formula & space group & case & theory & remark & result \\
\hline
B1 Ni3 & Pnma & after r2SCAN structural relaxation, unit cell with c < a < b & PBEsol + Boltzmann transport with a constant mean free path & the same calculation in r2SCAN missed its lab check; a component's sign depends on the scattering that is assumed & initial slope dρ_H/dB of the ordinary Hall resistivity for B ∥ a at 295 K (negative if electron-like) 0.181 ×10⁻¹⁰ m³/C; ordinary low-field Hall coefficient R_H for B ∥ b at 295 K (negative for electrons) 0.074 ×10⁻¹⁰ m³/C; normal Hall coefficient at 295 K in a weak magnetic field parallel to c (negative for n-type conduction) -2.42 ×10⁻¹⁰ m³/C; ordinary Hall effect (OHE) coefficient averaged over orientations at 295 K (weak field, negative for electrons) -0.720 ×10⁻¹⁰ m³/C \\
Mg2Hg & Pnma & r2SCAN structure, axes b < a < c & r²SCAN+SOC + Boltzmann transport with a constant relaxation time & the same calculation in r2SCAN missed its lab check on Hall coefficients for a constant mean free path; the mean Hall coefficient's sign depends on the scattering that is assumed & initial slope dρ_H/dB of the ordinary Hall resistivity for B ∥ a at 295 K (negative if electron-like) 1.64 ×10⁻¹⁰ m³/C; ordinary low-field Hall coefficient R_H for B ∥ b at 295 K (negative for electrons) -1.26 ×10⁻¹⁰ m³/C; normal Hall coefficient at 295 K in a weak magnetic field parallel to c (negative for n-type conduction) 2.15 ×10⁻¹⁰ m³/C; ordinary Hall effect (OHE) coefficient averaged over orientations at 295 K (weak field, negative for electrons) 0.841 ×10⁻¹⁰ m³/C \\
Ge4 Y3 & Cmcm & structure optimized with r2SCAN, axes chosen so that c > b > a & PBEsol + Boltzmann transport with a constant mean free path & the same calculation in r2SCAN missed its lab check & initial slope dρ_H/dB of the ordinary Hall resistivity for B ∥ a at 295 K (negative if electron-like) 1.36 ×10⁻¹⁰ m³/C; ordinary low-field Hall coefficient R_H for B ∥ b at 295 K (negative for electrons) 11.1 ×10⁻¹⁰ m³/C; normal Hall coefficient at 295 K in a weak magnetic field parallel to c (negative for n-type conduction) 6.24 ×10⁻¹⁰ m³/C; ordinary Hall effect (OHE) coefficient averaged over orientations at 295 K (weak field, negative for electrons) 6.24 ×10⁻¹⁰ m³/C \\
Pb1 S2 Ta1 & P63/mmc & r²SCAN geometry & PBEsol + Boltzmann transport with a constant mean free path & the same calculation in r2SCAN missed its lab check; may not be converged; so anisotropic that a polycrystal's value can lie far from the mean & initial slope dρ_H/dB of the ordinary Hall resistivity for B ∥ a at 295 K (negative if electron-like) 10.1 ×10⁻¹⁰ m³/C; normal Hall coefficient at 295 K in a weak magnetic field parallel to c (negative for n-type conduction) 6.05 ×10⁻¹⁰ m³/C; ordinary Hall effect (OHE) coefficient averaged over orientations at 295 K (weak field, negative for electrons) 8.73 ×10⁻¹⁰ m³/C \\